DFT results

Formula	Space group	System	Functional	Remark	Result
Mn6AlSi	P4/mmm	-	DFT-r2SCAN	-	elongation of the equilibrium shape 1.01; flatness of the equilibrium shape 1; mean surface energy of the equilibrium shape 1.841 J/m²; formation energy of a 5 nm particle -0.045 eV per atom; sphericity of the equilibrium shape 0.93
CaLaMgTaO6	Pc	-	r2SCAN+U, scaled to measurement	-	energy of Mn²⁺'s emission from r2SCAN+U 1.59 eV
Fe2Co13	C2/m	-	DFT-r2SCAN	-	largest atomic moment 2.96 μB; magnetisation 2.14 T; size of the spin polarisation at Fermi level 67 %; lead of parallel spins over the best other order 83 meV per magnetic atom
ReTe8Se7O32	P1	-	DFT-HSE06	-	calculated band gap 2.62 eV
Ag2In2GeSe6	Cc	(111) surface	r2SCAN+rVV10	-	surface energy 0.45 J/m²
SmBiO2Br2	P4mm	-	r2SCAN+rVV10	4f levels left out	calculated least direct gap 3.02 eV
(001) Mg8InSb7F40 surface	P1	-	DFT-r2SCAN	-	surface energy 0.44 J/m²
(21-30) Sr3BiN surface	P63/mmc	-	DFT-r2SCAN	-	surface energy 0.69 J/m²